DFT results

(100) face of bare copper, ordered monolayer of the carboxylic acid C11H5F17O2 (R-COOH → RCOO* + ½ H2, R = 1H,1H,2H,2H-perfluorodecyl), packing density 2.63 molecules/nm², 1 per supercell by BEEF-vdW on rev-vdW-DF2 geometries (remark: this kind of calculation missed its lab check; such changes were mostly too negative) => work function change upon coating 0.62 eV
oxidative addition reaction RhCl(PF3)2 + SiH2Cl2 → Rh(SiH2Cl)Cl2(PF3)2 in the gas phase by PBE0-D3(BJ)//ωB97X-D3(BJ) (remark: the same calculation in ωB97M-V missed its lab check on transition metals' reaction enthalpies; a species has a lower, rearranged form) => 298 K reaction enthalpy -51.7 kJ/mol
diffusion of the Al self-interstitial along the Σ3 (112)[1-10] symmetric tilt grain boundary in CsCl-type NiAl by DFT-PBEsol (remark: not checked against measurements; a path might leave an antisite behind) => migration barrier E<sub>m</sub>, [11-1] direction 1.06 eV
AlH adsorbed on Al-terminated Al3Ti(110) by RPBE//rev-vdW-DF2 (remark: the same calculation in rev-vdW-DF2 missed its lab check) => energy of formation from Al(s) and H<sub>2</sub>(g) -0.05 eV
Al<sub>2</sub>Sc (Fd-3m), v<sub>Al</sub> by r²SCAN + dilute-defect thermodynamics (remark: this method missed its lab check on diffusion in compounds) => effective formation energy at 300 °C in the stoichiometric crystal 1.61 eV, effective formation energy at 300 °C with 0.2 at.% excess Al 2.14 eV, effective formation energy at 300 °C with 0.2 at.% excess Sc 1.08 eV
amorphous In-Ga-Zn oxide (In:Ga:Zn = 2:1:2), O atom (bonded to 1 In, 1 Ga and 1 Zn; 3.26 Å from the defect) at an O vacancy (charge 0; the missing O was bonded to 1 In, 1 Ga and 2 Zn; nearest metals Zn at 1.5 Å, Ga at 1.7 Å, In at 1.9 Å, Zn at 2.6 Å and Zn at 3.6 Å) by DFT-r2SCAN (remark: such values missed their lab check; a learned potential made the glass) => C_Q (e²qQ/h) of ¹⁷O 3.29 MHz, asymmetry parameter of the nuclear quadrupole interaction 0.67
amorphous InGaZnO4, Ga atom (bonded to 5 O at 1.84 to 2.11 Å), defect-free, quenched sample 2 by DFT-r2SCAN (remark: such values missed their lab check; a learned potential made the glass) => NQCC C_Q for Ga-71 -18.3 MHz, asymmetry parameter of the nuclear quadrupole interaction 0.06
the first transition state in the aqueous cleavage of the Si-O bond of Si((CH2)3NH2)(OH)2-OSiH3 (a cluster model of a low-k film or a silane's monolayer) by HF with H3O⁺, 3 further explicit waters, etchant at 1 mol/L, its parts already together, associative path; at this point: Si-F forms by ωB97M-V/SMD//B3LYP-D4 => Si-O Wiberg bond order (bond to the leaving group) 0.65, intrinsic atomic orbital (IAO) charge on the Si center 1.79 e, IAO charge on the leaving O -1.03 e, Wiberg bond order (WBO) of the forming silicon–fluorine bond 0.21